interstitial H in the subsurface of Si-terminated tetragonal WSi2(112), the most weakly bound atom of an adsorbed layer of 9.7 H atoms/nm² (8 per cell), with the others left on the surface, most stable site 2.15 to 4.3 Å deep / rev-vdW-DF2 / frozen-host frequency of the lowest-lying of the three vibrational modes of the hydrogen atom: 958 cm^-1 / middle of the three vibrational frequencies of H (host atoms fixed): 1029 cm^-1 / H local vibrational mode (LVM) frequency, highest of three, host frozen: 1338 cm^-1
hydroxylated monoclinic HfO2(-111) with 2.3 terminal and 2.3 bridging OH/nm², reaction O-H* + Hf(OiPr)4 → O-Hf(OiPr)3* + iPrOH (first ligand exchange), 1.31 nm² cell / RPBE//r²SCAN+rVV10 (remark: r2SCAN+rVV10 missed its lab check on barriers) / forward reaction barrier from the adsorbed state: 0.62 eV / apparent activation energy (TS relative to the separated reactants): 0.43 eV / reverse activation energy from the adsorbed products: 0.08 eV / overall reaction barrier, maximum energy rise from any state to a subsequent state, including product desorption: 0.62 eV
amorphous Si3N4 with surface densities of 4.3 NH2 and 4.3 NH per nm², reaction [C5HF6O2]* + HfCp(NMe2)3 → NMe2* + [C5HF6O2]Hf(C5H5)(NMe2)2 (HfCp(NMe2)3 = (cyclopentadienyl)tris(dimethylamido)hafnium) at a full inhibitor layer of hexafluoroacetylacetone (enol) (bound by Hhfac + NH2* → C5HO2F6* + NH3; 1.7 per nm²), less one molecule per cell,, 1.16 nm² cell / rev-vdW-DF2//r²SCAN+rVV10 (remark: not checked against measurements; its edge-sharing tetrahedra may be unusually reactive; one patch of a glass that a learned potential made; other bonds change too; the slab has a lower form) / adsorbed-product state energy with respect to the isolated reactants: -1.46 eV / ΔE, separated reactants → separated products: -0.70 eV
clean ruthenium (0001) surface, reaction [C2H5S]* + Hf(NMe2)4 → NMe2* + [C2H5S]Hf(NMe2)3 (Hf(NMe2)4 = tetrakis(dimethylamido)hafnium) at a full inhibitor layer of ethanethiol (bound by EtSH → C2H5S* + ½ H2; 6.3 per nm²), 1.57 nm² cell, gas at 10 Pa / transition-state theory on rev-vdW-DF2//r²SCAN+rVV10 (remark: not checked against measurements; an inhibitor lifts off the surface, over an unknown barrier; from a constrained structure, not a true saddle; with estimated vibrations) / log10 of the first-order rate constant for reaction of the adsorbed species, in s⁻¹, at 250 °C: -36.8
uncovered monoclinic WO3 (001), etch step HF(g) → F (on 1 W) + H (on 1 O) (HF splitting its H-F bond, starting over W and O), 1.08 nm² cell / transition-state theory on HSE06-D3(BJ)//r²SCAN+rVV10 (remark: not checked against measurements) / log10(rate/s⁻¹) per free site, from the gas at 1 Torr and 25 °C: 1.6 / log10(rate/s⁻¹) per free site, from the gas at 1 Torr and 250 °C: 1.8 / log10(rate/s⁻¹) per free site, from the gas at 1 Torr and 600 °C: 2.0 / log10 of the rate coefficient in s⁻¹ for crossing the activation barrier from the adsorbed state, 25 °C: 3.8 / log10 of the rate coefficient in s⁻¹ for crossing the activation barrier from the adsorbed state, 250 °C: 7.7 / log10 of the rate coefficient in s⁻¹ for crossing the activation barrier from the adsorbed state, 600 °C: 9.8
Pt/Ir(111) (single adatom) / transition-state theory on r²SCAN+rVV10 (remark: this method missed its lab check on barriers) / rate constant k_hop(25 °C) per path, easiest direction: 2.3e+07 s⁻¹ / rate constant k_hop(100 °C) per path, easiest direction: 2.2e+08 s⁻¹ / rate constant k_hop(250 °C) per path, easiest direction: 2.8e+09 s⁻¹ / rate constant k_hop(400 °C) per path, easiest direction: 1.2e+10 s⁻¹
RP-phase Ca2TiO4, (001) film at 0% biaxial strain, space group Pbca, the ideal Ruddlesden-Popper cell's axes a ≤ b / PBEsol on r²SCAN+rVV10 geometries (remark: not checked against measurements) / average BEC of Ca along a: 2.32 e / mean Ca BEC along b: 2.32 e / average c-axis Born charge of calcium: 2.68 e / average BEC of Ti along a: 6.82 e / mean Ti BEC along b: 6.82 e / average c-axis Born charge of titanium: 5.22 e
Hf0.5Zr0.5O2 in the antipolar Pbca structure, dual-substituted on the cation sublattice with 3.12% La and 3.12% Ta, stress-free, one quasi-random Hf15Zr15LaTaO64 cell / r²SCAN+rVV10 (remark: not checked against measurements) / shortest lattice parameter of the pseudocubic cell: 5.029 Å / b_pc (a_pc ≤ b_pc ≤ c_pc): 5.081 Å / long-axis lattice parameter of the pseudocubic cell: 5.249 Å
vacuum-separated Hf0.5Zr0.5O2 (100) slab containing 6 cation layers and constructed from the monoclinic structure (space group P21/c), Hf and Zr in alternate planes, 2×1 cell, bare / r²SCAN+rVV10 (remark: not checked against measurements; the k-mesh can miss a band edge) / average ionization potential of the two surfaces: 7.53 eV / EA (average of both surfaces): 3.54 eV / computed E_g (counting any surface states): 3.99 eV
gaseous VCl, name: vanadium monochloride / binary-encounter-Bethe (BEB) theory on Hartree-Fock orbitals with an ωB97M-V threshold (remark: not checked against measurements; its ionization threshold is unsure; Hartree-Fock's electronic state may differ from DFT's) / electron collisional ionisation rate coefficient in a Maxwellian plasma with kT_e = 2 eV: 6.5e-16 m³/s / electron collisional ionisation rate coefficient in a Maxwellian plasma with kT_e = 3 eV: 3.6e-15 m³/s / electron collisional ionisation rate coefficient in a Maxwellian plasma with kT_e = 5 eV: 1.7e-14 m³/s / electron collisional ionisation rate coefficient in a Maxwellian plasma with kT_e = 10 eV: 6.7e-14 m³/s
Al2O3 on Si(001), O atom (bonded to 1 Si at 1.68 Å and 2 Al at 1.91 to 1.99 Å; 1.8 Å from the defect's centre; 1.2 Å into the amorphous Al2O3 from the interface) at an O vacancy (charge 0; 0.2 Å into the amorphous Al2O3 from the interface) in a stack / HSE06 ΔSCF (remark: atoms' shifts narrowly missed their lab check; one small model of the interface; includes a wider rearrangement of the stack) / O 1s core-level shift with respect to the mean binding energy in the interior of a-Al2O3 without the defect: -0.24 eV
SiMe3Cl adsorbed on hydroxylated wurtzite ZnO(0001), with 5.6 bridging OH per nm², coverage 0.92 per nm², reacted: split into SiC3H9 (on O) and Cl (on Zn), 1 Si-Cl bond opened / HSE06-D3//r²SCAN+rVV10 (remark: not checked against measurements; the slab has an unscreened polarization field; other products may be lower) / reactive adsorption energy from the gas (negative if exothermic): -3.07 eV
platinum [Fm-3m, #225], O adatom on the (111) surface, unreconstructed, with the B step (close-packed, with a triangular microfacet), on the vicinal (332) surface with terraces 12.8 Å wide, one O per 8.3 Å of step / r²SCAN+rVV10 on rescaled PBEsol geometries (remark: not checked against measurements) / energy gain on moving from the preferred terrace site to the preferred step site (positive if more stable at the step): 0.23 eV / step energy change Δβ per unit length (O moved from terrace to step): -28 meV/Å / base-10 logarithm of the occupation of the most favourable step site relative to the most favourable terrace site (dilute Boltzmann approximation, 25 °C): 3.9 / base-10 logarithm of the occupation of the most favourable step site relative to the most favourable terrace site (dilute Boltzmann approximation, 200 °C): 2.5 / base-10 logarithm of the occupation of the most favourable step site relative to the most favourable terrace site (dilute Boltzmann approximation, 400 °C): 1.7
cobalt disilicide [Fm-3m, #225], molybdenum diffusion by exchange with a vacancy, on Co's site, paired with a vacancy of Co / PBEsol on r²SCAN geometries (remark: the same calculation in r2SCAN missed its lab check; a structure wasn't relaxed in its final electronic state; an upper bound) / Q at fixed vacancy concentration: 1.50 eV
[Ru(NH3)5(OH)]⁺(aq), octahedral, singlet / ωB97M-V/SMD//B3LYP-D4 with no outer waters / Ru–NH3 Wiberg bond index: 0.35 / Wiberg bond index (WBI) between Ru and the hydroxo ligand: 0.36
O-vacancy defect near the interface of an amorphous HfO2 film on amorphous InGaZnO4, 6.3 Å into the amorphous InGaZnO4 from interface 1, total charge +2, reaction: H in the O vacancy + H on a nearby anion → the vacancy + H2 / r²SCAN (remark: one path at one site in one model; the end was held apart, and is no minimum; the H2 is bound to the site; a doubtful saddle; no saddle lies above both ends; not checked against measurements) / activation energy for the reverse reaction, E_a,r: 0.00 eV
bare Cu(100) substrate, ordered monolayer of the phosphonic acid C4H11O3P (R-PO(OH)2 → RPO3* + H2, R = butyl), 5.26 molecules per nm², 2 per cell / BEEF-vdW on rev-vdW-DF2 geometries (remark: not checked against measurements) / per-molecule reaction energy ΔE_r (from the uncoated surface and gaseous reactant, ΔE_r < 0 favorable): 0.12 eV / bare-surface work function Φ_0: 4.74 eV
3C-SiC [F-43m], vacancy of Si, net spin 2 μB at charge 0 and 3 μB at charge -1, in a metastable form at charge 0 / HISS (remark: may be a broken-symmetry spin state; such values missed their lab check) / E_em^vert (e⁻ capture, initial q = 0): 0.68 eV / E_abs for electron photoemission to the conduction band from q = -1 (vertical): 1.19 eV / E_em^vert (h⁺ capture, initial q = -1): 1.57 eV / vertical valence-band-to-defect transition energy, initial charge 0: 2.07 eV
amorphous InGaZnO4, Ga atom (with a share of the trapped electrons; neighbours O at 1.93, 1.94, 2.07 and 2.31 Å; nearest metal Ga at 2.49 Å; 4.91 Å from the defect) at an O vacancy holding one H (charge -1; as H on metal; the missing O was bonded to 2 Ga and 1 Zn; nearest metals Ga at 1.9 Å, Zn at 2.1 Å, Ga at 2.7 Å, Ga at 3.1 Å and Zn at 3.4 Å) / r²SCAN ΔSCF (remark: not checked against measurements; a learned potential made the glass; it may ionize in a larger cell; metals trap two of the electrons, and in HSE06 such forms are almost never as stable as charge +1; without the cell's charged background, about 0.2 eV higher per unit of positive charge) / gallium 2p core-level binding energy minus its mean value in the film without defects: -0.81 eV
amorphous InGaO_x (In/Ga = 3/1), O atom (bonded to 4 In; 3.49 Å from the defect) at interstitial H (charge +1; as a hydroxyl; nearest metals In at 2.7 Å, In at 2.8 Å, In at 2.8 Å, Ga at 3.0 Å and In at 3.2 Å) / LAK on r²SCAN geometries (remark: such values missed their lab check; a learned potential made the glass; includes a lasting rearrangement of the glass) / ¹⁷O quadrupolar coupling constant C_Q: -2.38 MHz
HI adsorbed on Si-terminated MnP-type RhSi(011) (axes b < a < c) / rev-vdW-DF2 (remark: some starts fell apart, so it may be short-lived) / nearest surface Rh distance from adsorbate I: 2.92 Å / length of the I–H bond in the adsorbed state: 1.67 Å
splitting of WO2(OH)-OWO2OH (model cluster for WO3) at its W–O bond by aqueous HF with two etchant molecules taking part, 3 further explicit waters, etchant at 1 mol/L, its parts already together, a path on which the metal first binds the new group / ωB97M-V/SMD//B3LYP-D4 (remark: this method missed its lab check; no saddle was found, so a constrained structure stands in for it; includes the metal's uptake of water; the metal may hold too few waters; forms with a further bridge, which can be much lower, were left out) / ΔG‡ for W-O bond cleavage via TS3 measured from the separated reactants at 25 °C: 1.8 kJ mol⁻¹
(Ca, Zr)-codoped w-AlN with Ca on 16.7% and Zr on 16.7% of cation sites, stress-free, one quasi-random Al32Ca8Zr8N48 cell / r²SCAN+rVV10 / mean net Bader charge of Al: 2.48 e / mean net Bader charge of Ca: 1.43 e / mean net Bader charge of Zr: 2.27 e / mean net Bader charge of N: -2.27 e
diamond-cubic germanium, interstitial aluminum atom (Al_i), charge +1, no free-carrier scattering, 1e20 defects/cm³, 300 K, relaxation-time approximation / r²SCAN + T-matrix and Boltzmann transport (remark: this method missed its lab check on dopants that give free carriers) / 50% accumulation frequency of the lattice thermal conductivity: 1.1 THz / phonon mean free path ℓ at which the normalised accumulated κ is 50%: 870 nm
methylated amorphous SiO2 (a model of SiOCH), with 2.8 Si-CH3 and 1.4 OH per nm², reaction O-H* + SiMe3(OMe) → O-SiMe3* + MeOH (SiMe3(OMe) = methoxytrimethylsilane), 1.45 nm² cell, gas at 10 Pa / transition-state theory on ωB97M-V//r²SCAN+rVV10 (remark: r2SCAN+rVV10 missed its lab check on sticking probabilities; one patch of a glass that a learned potential made; the slab may have a lower form) / common logarithm of the net per-site reaction rate in s⁻¹ at 150 °C, competition from other reactions ignored: -9.3 / common logarithm of the net per-site reaction rate in s⁻¹ at 250 °C, competition from other reactions ignored: -8.0 / common logarithm of the net per-site reaction rate in s⁻¹ at 350 °C, competition from other reactions ignored: -7.1 / common logarithm of the net per-site reaction rate in s⁻¹ at 450 °C, competition from other reactions ignored: -6.4
t-phase HfO2 (P42/nmc) with 6.25% Al (cation-site basis) and 1.56% compensating O vacancies (O-site basis), clamped to the polar phase's (001) plane at +1% biaxial strain, in its own lowest orientation, one quasi-random Hf30Al2O63 cell / PBEsol (remark: the same calculation in r2SCAN+rVV10 missed its lab check; the tetragonal cell is distorted, and is tetragonal only on average) / mean static dielectric constant at fixed strain: 30.8 / strain-clamped static relative permittivity normal to the film, fourfold axis perpendicular to the film normal: 36.6 / minimum principal value of the static relative permittivity tensor at fixed strain: 21.4 / middle eigenvalue of the static dielectric tensor at fixed strain: 34.1 / ε_max^S (static, largest principal value): 36.9
zinc-blende ZnSe [F-43m], interstitial N / G0W0 from r²SCAN + r²SCAN relaxation energies (remark: a lower state may be missing; the host's gap may be too narrow; not converged with the cell's size; not checked against measurements) / acceptor ionization energy (0/1-): 2.12 eV
unsupported 4-cation-layer (010) slab cleaved from ferroelectric o-ZrO2 (Pca21), polar axis c, with 2 H2O taken up on each face per 27 Å² cell / HSE06 on r²SCAN+rVV10 geometries (remark: not checked against measurements; it may have no barrier to the lower form; sensitive to the arrangement of H; only metastable; the k-mesh can miss a band edge) / electron affinity (EA) based on the bulk conduction band edge, averaged over the top and bottom surfaces: 2.50 eV
Ag [Fm-3m], free-standing 0.71 nm thick (111) film, 3 atomic layers / r²SCAN (remark: not checked against measurements) / energy per atom relative to the bulk crystal at 0 K: 0.278 eV/atom / energy relative to bulk, normalised to the nominal surface area (T = 0 K): 0.91 J m⁻²
Al(iPr-amd)I adsorbed on Al-terminated θ-CuAl2(001), iPr-amd: N,N'-diisopropylacetamidinate / rev-vdW-DF2 / longest carbon-nitrogen bond length in the adsorbate: 1.57 Å / length of the Al–I bond in the adsorbed state: 2.58 Å
a-InGaZnO (In:Ga:Zn = 4:2:3), O atom (neighbours In at 2.01 Å (which has 4 O), In at 2.17 Å (6 O), In at 2.30 Å (6 O), Zn at 2.32 Å (5 O); 2.28 Å from the defect) at an O vacancy (charge +2; the missing O was bonded to 2 In and 1 Zn; nearest metals Zn at 2.0 Å, In at 2.4 Å, In at 2.6 Å, In at 3.1 Å and Zn at 3.1 Å) / r²SCAN (remark: not checked against measurements; a learned potential made the glass; without the cell's charged background, about 0.2 eV higher per unit of positive charge; with the core hole its sign may differ) / initial-state O 1s binding energy relative to the average for oxygen in the defect-free film: 0.49 eV / defect-induced initial-state shift in the O 1s binding energy of the same atom: 0.76 eV
wurtzite GaN with Lu on 16.7% of the cation sites, (0001) film at +1% biaxial strain, one quasi-random Ga40Lu8N48 cell, single domain / r²SCAN (remark: not checked against measurements) / e33 piezoelectric coefficient: 1.41 C m⁻² / e31 piezoelectric coefficient: -0.43 C m⁻² / e15 piezoelectric coefficient: -0.22 C m⁻² / effective thin-film piezoelectric coefficient e31,f: -0.98 C m⁻²